Within PET-OMat-S (machine-learned potential), Sr2LaNbO6 (Pmm2) (-1.5% biaxial strain in the (001) plane) is found to have a volume per atom of 17.9 Å³ per atom.
Within HSE06@PBE, an atomically thin sheet of HfZrS4 is found to have a calculated direct band gap of 2.085 eV.
Within DFT-PBE, TiTa2W3 (P2/m) (+1.2% biaxial strain in the (100) plane) is found to have a volume per atom of 17.0 Å³ per atom.
Within DFT-PBE, Dy2O2Te (I4/mmm, No. 139) (constrained to the Ce2O2Te lattice) is found to have a mean NN distance of 2.543 Å and an average nearest-neighbor distance at the 4-coordinate Dy site of 2.282 Å.
Within DFT-PBEsol, MnCoPt3Pd3 (P-4m2, No. 115) (-2.4% uniaxial deformation along [001]) is found to have a calculated electronic band gap of 0.00 eV.
TaNbWC3 (P3m1) (-2.25% uniaxial strain along [0001]) was studied in DFT-r2SCAN, where its volume per atom equals 10.8 Å³ per atom.
MnVAs2 (P-3m1, No. 164) was studied in DFT-PBE, where its volume per atom equals 15.9 Å³ per atom.
2H-SiGe was studied in GW (G0W0 from PBE), where its calculated direct band gap equals 1.053 eV.
CsTlSnF6 (P3m1, No. 156) was studied in AM05 (remark: doubtful), where its directional harmonic mean hole mass ⟨1/mh*⟩⁻¹ equals 3.024 m₀.
Sn2Ge5Si (I-42m) (+1% biaxial strain in the (001) plane) was studied in DFT (LDA), where its calculated electronic band gap equals 0.00 eV.
β-HgS (F-43m) was studied in DFT-PBE, where its longitudinal sound speed in the polycrystalline material equals 3.161 km s⁻¹, its aggregate shear-wave velocity VS equals 1.472 km s⁻¹ and its elastic Debye temperature θD equals 164.4 K. Measurements on HgS (cinnabar, P3121) find a longitudinal speed of sound of 2.4 km/s and a transverse speed of sound of 1.27 km/s. Measurements on HgS (phase not stated) find a Debye temperature of 152 K (calorimetric, extrapolated to 0 K).
Within DFT-r2SCAN, MgCuSSe (P3m1, No. 156) is found to have a volume per atom of 21.7 Å³ per atom.